Al2 As1 In1 P2 (P3m1) by LDA => computed lowest direct bandgap 1.515 eV
1T-hafnium disulfide (P-3m1), two-dimensional (2D) nanosheet, 3 layers by PBE => computed lowest direct bandgap 1.972 eV